Crystal	Symmetry	Case	Functional	Result	experiment
Ta4Sb7Se17	P3	-	r2SCAN+D4	E$_{f}$ -0.48 eV atom⁻¹	-
C$_{16}$Ga$_{5}$SnTa$_{22}$Tl	P3m1	-	r2SCAN	crystal density 13.50 g/cm³; E$_{hull}$ (compound itself excluded from the hull) 25 meV/atom; E$_{coh}$ per atom 7.64 eV atom⁻¹; D(E$_{F}$) 0.26 per eV per atom	-
GaO$_{3}$Sb	R$\bar{3}$	N-on-O substitution (NO)	the study of a defect (r2SCAN+rVV10, against HSE06's band edges)	mid-gap defect formation energy in the most favourable chemical-potential limit 2.75 eV	-
MgO	Fm-3m	-	r2SCAN+rVV10	crystal density 3.63 g/cm³; E$_{hull}$ (compound itself excluded from the hull) -1578 meV/atom; E$_{coh}$ per atom 5.36 eV atom⁻¹	density 3.58 g/cm³ (periclase, 298 K), cohesive energy 5.165 eV per atom (rocksalt (B1))